[harmonic transition-state theory on rev-vdW-DF2] the reaction CF2O* → CFO* + F* on Ir(111) (remark: this method missed its lab check on barriers): log10 of the rate constant of the forward reaction in s⁻¹ at 200 °C = 11.8, log10 of the rate constant of the forward reaction in s⁻¹ at 300 °C = 12.0, log10 of the rate constant of the forward reaction in s⁻¹ at 400 °C = 12.0, log10(k_rev/s⁻¹) at 300 °C, per site at unit coverages = 6.0, common logarithm of the reaction probability per molecule striking the surface from the gas at 300 °C = -1.6
[harmonic transition-state theory on RPBE//rev-vdW-DF2] the reaction RuO2* → RuO* + O* on Ru(0001): log10 of the rate constant of the forward reaction in s⁻¹ at 200 °C = 10.7, log10 of the rate constant of the forward reaction in s⁻¹ at 300 °C = 11.1, log10 of the rate constant of the forward reaction in s⁻¹ at 400 °C = 11.4, log10(k_rev/s⁻¹) at 300 °C, per site at unit coverages = 4.2, common logarithm of the reaction probability per molecule striking the surface from the gas at 300 °C = 0.0
[harmonic transition-state theory on rev-vdW-DF2] the reaction CCHCHC* → CHCHC* + C* on Rh(111) (remark: this method missed its lab check on barriers): log10 of the rate constant of the forward reaction in s⁻¹ at 200 °C = -2.8, log10 of the rate constant of the forward reaction in s⁻¹ at 300 °C = 0.0, log10 of the rate constant of the forward reaction in s⁻¹ at 400 °C = 2.0, log10(k_rev/s⁻¹) at 300 °C, per site at unit coverages = 4.2
[harmonic transition-state theory on r2SCAN+rVV10//rev-vdW-DF2] reaction Mo((CH3)3CN)2(N(CH3)2)2* + O* → Mo((CH3)3CN)2(CH3NCH2)(N(CH3)2)* + OH* on Mo(111) (remark: the same calculation in rev-vdW-DF2 missed its lab check on barriers): log10 k_fwd (s⁻¹ per site, unit coverages) at 200 °C = 6.9, log10 k_fwd (s⁻¹ per site, unit coverages) at 300 °C = 7.9, log10 k_fwd (s⁻¹ per site, unit coverages) at 400 °C = 8.6, log10(k_rev/s⁻¹) at 300 °C, per site at unit coverages = 4.9